First-principles data

1. Ti2MoSn [P4/mmm]: r²SCAN density of states within about 0.2 eV of the Fermi energy 0.575 states/eV per atom, mean Fermi speed 3.306 10⁵ m/s, direction-averaged ωp 3.377 eV, ab-plane unscreened plasma frequency 3.236 eV, c-axis unscreened plasma energy 3.644 eV, directionally averaged resistivity–mean free path product 17.44 10⁻¹⁶ Ω m²
2. K2Ag2Cd2SeS3 [P1]: HSE (remark: doubtful: it includes the strain energy of another functional's geometry) E_mix (ref. KAgCdSe2 and KAgCdS2, both P2/c) 1.206 meV per atom